Computed values

r2SCAN run on Sc3Hf3FeTe2 in Amm2, no. 38 finished: logarithmic derivative of the magnetic moment with respect to volume = 2.64, B = 88.9 GPa
r2SCAN run on Cr2Ni9Zn in P4/mmm finished: logarithmic derivative of the magnetic moment with respect to volume = 2.15, B = 191 GPa
r2SCAN run on V3Mn4Ga in Pmmm, no. 47 finished: logarithmic derivative of the magnetic moment with respect to volume = 1.35, B = 93.6 GPa
r2SCAN run on Ca2MnPd7P3 in I-4m2, no. 119 finished: logarithmic derivative of the magnetic moment with respect to volume = 0.09, B = 128 GPa
r2SCAN+U run on Mg14FeVO16 in P4/mmm, no. 123 finished: logarithmic derivative of the magnetic moment with respect to volume = 0.06, B = 169 GPa
r2SCAN run on Eu5Si3H in I422, no. 97 finished: logarithmic derivative of the magnetic moment with respect to volume = 0.02, B = 42.8 GPa
r2SCAN run on Y2Co2Zn in C2/c finished: logarithmic derivative of the magnetic moment with respect to volume = 3.84, B = 69.3 GPa
r2SCAN run on HfRh2Au in P4/mmm finished: logarithmic derivative of the magnetic moment with respect to volume = 5.19, B = 218 GPa
r2SCAN run on DyCo2In in Pmma, no. 51 (remark: 4f moments left out) finished: logarithmic derivative of the magnetic moment with respect to volume = 0.54, B = 97.7 GPa
r2SCAN run on Cr3Al2B2 in Cmmm, no. 65 finished: logarithmic derivative of the magnetic moment with respect to volume = 2.31, B = 158 GPa
r2SCAN+rVV10 run on CrMo2Se4S2 in Pc, no. 7 finished: logarithmic derivative of the magnetic moment with respect to volume = 0.49, B = 37.9 GPa
r2SCAN run on Sr2CaGa in I-4 finished: logarithmic derivative of the magnetic moment with respect to volume = 0.82, B = 21.0 GPa
r2SCAN+U run on Mn6O11F in C2, no. 5 finished: logarithmic derivative of the magnetic moment with respect to volume = 0.54, B = 216 GPa
r2SCAN run on Y4ScMg5 in P4/mmm, no. 123 finished: logarithmic derivative of the magnetic moment with respect to volume = 0.84, B = 45.2 GPa
r2SCAN run on Rh2NiAl in P4/mmm, no. 123 finished: logarithmic derivative of the magnetic moment with respect to volume = 1.47, B = 221 GPa
r2SCAN run on Fe4Al2C in I41/amd, no. 141 finished: logarithmic derivative of the magnetic moment with respect to volume = 1.45, B = 153 GPa